DFT results

ScBC₅ in Pmc2₁ by PBE -> volumetric mass density 3.02 g cm⁻³, energy relative to the most stable decomposition products 69 meV atom⁻¹, cohesive energy of the solid 7.29 eV per atom, electronic DOS g(E_F) 0.14 per eV per atom